| crystal | space group | case | theory | remark | result |
|---|---|---|---|---|---|
| monoclinic ZrO2 | P21/c | Ca on Zr's site next to Si on Zr's site, charge -1, spin 1/2, about C1 symmetry, nucleus: Si with 4 O at 1.62 to 1.69 Å, part of the defect, 3.0 Å from the atom with the most spin | HSE06 | this charge is never the stable one; the isotropic part lacks core polarization | ²⁹Si Fermi contact term 11.9 MHz; ²⁹Si anisotropic HFCC A_aniso (A∥ = A_iso + 2A_aniso) -0.40 MHz |
| (Na, Ta) co-substituted perovskite CaTiO3 (2 Na on Ca sites and 2 Ta on Ti sites per 8 formula units) | - | one SQS supercell relaxed to zero stress, P1 symmetry, pseudocubic a ≤ b ≤ c | LDA | not checked against measurements | unit cell parameter a 3.785 Å; lattice parameter b 3.788 Å; unit-cell edge length c 3.799 Å; volume per formula unit 54.46 Å^3 |
| InAs | F-43m | in shear on (001) along [100], other stresses relaxed | r2SCAN | past the peak, where the crystal may have given way | relative change in shear-plane spacing at 31.5% shear strain 11.5 % |
| Cu_Si at the Σ3 (111)[1-10] STGB in fluorite-structured NiSi2 | - | solute coverage of one atom per 0.88 nm² | RPBE | not checked against measurements | change in Griffith work of interfacial separation per solute atom (Rice-Wang, negative if embrittling), solute at the energetically preferred site on either fracture surface -1.03 eV |
| sinoite (Si2N2O) | - | B–Al complex (B_Si–Al_Si), most favourable atomic arrangement for each defect charge | DD-r²SCAN | the supercell may bias an open shell's anisotropy; not checked against measurements | dΔE_f/dε for (001) in-plane biaxial strain (positive in tension), q = -1, ε_F = 0 at the VBM 15 meV/%; first derivative of the defect formation energy with respect to tensile strain, [100] uniaxial stress, q = -1, Fermi level pinned at the top of the valence band -15 meV/% |
| hexagonal WC | P-6m2 | free-standing (0001) slab, 1.28 nm thick,, 9-atomic-layer slab, W termination on both surfaces, ordered O overlayer adsorbed on the upper one at a coverage of 6.8 atoms/nm², 300 K, current ∥ [11-20] | r2SCAN | not checked against measurements | ballistic-limit G/W (chemical potential shift Δμ = -0.2 eV) 5.87 G₀/nm; ballistic-limit G/W (chemical potential shift Δμ = -0.1 eV) 5.89 G₀/nm; ballistic-limit G/W (chemical potential shift Δμ = +0.1 eV) 5.33 G₀/nm; ballistic-limit G/W (chemical potential shift Δμ = +0.2 eV) 4.81 G₀/nm |
| cubic Ni3Al | Pm-3m | S in an interstitial position, P_H2S = P_H2 = 1 bar, solid solution only, compounds not considered | PBEsol on rescaled r²SCAN geometries | not checked against measurements; run without spin, though r2SCAN would give the crystal moments | log10 of the sulfur solubility (atoms per host atom) at 100 °C -16.7; log10 of the sulfur solubility (atoms per host atom) at 400 °C -10.9; log10 of the sulfur solubility (atoms per host atom) at 800 °C -8.1 |
| ordered Hf0.5Zr0.5O2 | Pc | Si–Mg complex (Si_Hf–Mg_Hf), polar orthorhombic phase, Hf and Zr in alternate (001) planes, charge -1, spin 1/2, about C1 symmetry, nucleus: Zr with 7 O at 2.10 to 2.22 Å, 2.15 Å from the atom with the most spin | DD-PBE0 on HSE06 geometries | this charge is never the stable one | net spin within the atom's Voronoi cell -0.008 electrons |
| interstitial hydrogen in amorphous indium silicon oxide (In:Si = 5:1) | - | averaged over samples | DD-PBE0 + transition-state theory with r²SCAN prefactors | a learned potential made the glass; the activation energy is too high, to judge by measurements on In-Ga-Zn oxides | log10 D (cm²/s) at 100 °C, q = +1 -19.3; log10 D (cm²/s) at 200 °C, q = +1 -15.5; log10 D (cm²/s) at 300 °C, q = +1 -13.0; log10 D (cm²/s) at 400 °C, q = +1 -11.3 |
| AlN | - | Mg–Ca complex (Mg_Al–Ca_Al), charge -1, spin 1/2, about Cs symmetry, nucleus: Al with 4 N at 1.88 to 1.90 Å, 3.22 Å from the atom with the most spin | PBEsol on HSE06 geometries | - | ²⁷Al quadrupolar coupling constant 2.18 MHz; net spin within the atom's Voronoi cell 0.000 electrons |
| Rh(acac)3/RhAl(110) (Al/Rh-terminated) | - | acac: acetylacetonate | optB88-vdW//rev-vdW-DF2 | the same calculation in rev-vdW-DF2 missed its lab check on binding energies | adsorption free energy in the harmonic approximation at 200 °C and 10 Pa 0.16 eV; adsorption free energy in the harmonic approximation at 300 °C and 10 Pa 0.54 eV; adsorption free energy in the harmonic approximation at 400 °C and 10 Pa 0.92 eV |
| cubic In2O3 | - | vacancy–Mo complex (Vac_In–Mo_In), on In bonded to 6 O at 2.19 Å on average and In bonded to 6 O at 2.19 Å on average, magnetization 1 μB per cell at charge +3 and 0 μB per cell at charge +2 | r2SCAN | one charge is never the lowest (negative U); a lower electronic state was found; such values missed their lab check | energy of the effective phonon mode at charge +3, 1D configuration coordinate for the +3/+2 transition 29 meV; energy released on relaxing charge state +2 from the equilibrium geometry of charge state +3 to its own 1.18 eV; Huang–Rhys factor in charge state +2, starting from the geometry of charge state +3 37; energy of the effective phonon mode at charge +2, 1D configuration coordinate for the +3/+2 transition 28 meV |
| non-crystalline Ga2O3 | - | Ga atom (bonded to 5 O; to 4 O without the defect; 2.85 Å from the defect) at interstitial H (charge -1; as a hydroxyl; nearest metals Ga at 2.4 Å, Ga at 2.5 Å, Ga at 2.6 Å, Ga at 2.6 Å and Ga at 2.9 Å) | HSE06 on r²SCAN geometries | such values missed their lab check; a learned potential made the glass; metals trap two of the electrons; includes a lasting rearrangement of the glass; the sign means little, as η is near 1 | ⁷¹Ga quadrupole coupling C_Q (eQV_zz/h) 8.0 MHz |
| pristine Cu(100) | - | band of the Mo-O stretch of O bonded to Cu and Mo (one mode per cell) at the reacting site after the step MoO2Cl2 → MoO2Cl* + Cl*, cell area 1.0 nm² | PBEsol | not checked against measurements; the product may have lower forms | IR intensity per cell from the dynamic dipole normal to the surface 3.5 km/mol |
| ligand-exchange pathway from NiHCl + SiH4 to NiH2 + SiH3Cl in the gas phase | - | - | ωB97M-V//ωB97X-D3(BJ) | - | Eckart tunnelling factor κ at 100 °C for the highest TS 1; Eckart tunnelling factor κ at 200 °C for the highest TS 1; Eckart tunnelling factor κ at 300 °C for the highest TS 1; Eckart tunnelling factor κ at 400 °C for the highest TS 1 |
| hydroxylated anatase TiO2(001), with 4.7 terminal OH per nm² | - | O atom (in C4H11O3Ti; bonded to H and Ti; accepting an H bond from O, donating an H bond to O) of the adsorbed product of the step O-Ti(OEt)3* + H2O → O-Ti(OH)(OEt)2* + EtOH (earlier: Ti(OEt)4 monomer binds at O-H and loses OEt as EtOH), coverage 0.78 per nm² | r²SCAN+rVV10 | the real surface's full reconstruction is left out; the product may have lower forms | O–H bond length 0.98 Å; O–Ti bond length 1.81 Å; H···A distance as acceptor A in O–H···A 1.99 Å; d(H···O) of the donated H-bond 1.80 Å; vertical offset Δz from the highest non-H atom of the pre-adsorption surface 1.4 Å |